1. cesium thallium yttrium chloride Cs2TlYCl6 (P21/c): r²SCAN+rVV10 V_zz(Y) 0.73 ×10²¹ V/m², quadrupole asymmetry parameter for yttrium 0.57
2. ZrTi2Ga intermetallic (P2/m): r2SCAN meta-GGA V_zz(Zr) -2.71 ×10²¹ V/m², quadrupole asymmetry parameter for zirconium 0.32, absolute value of the nuclear quadrupole coupling constant of zirconium 11.5 MHz, Zr NQR frequency ν_NQR (highest line) 3.39 MHz, V_zz(Ga) 6.10 ×10²¹ V/m², quadrupole asymmetry parameter for gallium 0.29
3. AuGeSb2 (I-42d): r²SCAN+rVV10 V_zz(Ge) 0.21 ×10²¹ V/m², quadrupole asymmetry parameter for germanium 0.00, absolute value of the nuclear quadrupole coupling constant of germanium 1.01 MHz, Ge NQR frequency ν_NQR (highest line) 0.169 MHz, V_zz(Sb) -13.5 ×10²¹ V/m², quadrupole asymmetry parameter for antimony 0.98
4. LiH2SI (Pmma): r²SCAN+rVV10 V_zz(Li) -0.046 ×10²¹ V/m², quadrupole asymmetry parameter for lithium 0.40, absolute value of the nuclear quadrupole coupling constant of lithium 0.044 MHz, Li NQR frequency ν_NQR (highest line) 0.023 MHz, V_zz(H) 1.96 ×10²¹ V/m², quadrupole asymmetry parameter for hydrogen 0.14